First-principles data

As32Be16NiSi16 (P1); DFT-r2SCAN; volume: 18.8 Å³ per atom
Al6As8MgSi (Pmn21); DFT-r2SCAN; magnetic moment: 0.00 μB per atom
Cl2Cs2HfI4 (I4/mmm); r2SCAN+rVV10; magnetic moment: 0.00 μB per atom
Ag15Cd8GaGe8S32 (P1); r2SCANh; calculated band gap: 1.47 eV
(0001) Ba7F12I2 surface (P-3m1); DFT-r2SCAN; ionization energy: 7.16 eV
(111) CoPd5Ti2 surface (Pmmm); DFT-r2SCAN; surface energy: 2.00 J/m²
CsY3Sc2Zr3N9 (P3m1); r2SCAN+rVV10; density: 5.94 g/cm³; energy above competing phases: 36 meV/atom; cohesive energy: 6.53 eV/atom; states at Fermi level: 0.09 per eV per atom
Bi2Ge2O7 (Fd-3m), (210) surface; DFT-r2SCAN; surface energy: 0.75 J/m²